## Na5BiF8 in C2/m
SevenNet-0 (machine-learned potential) results
bulk modulus: 31 GPa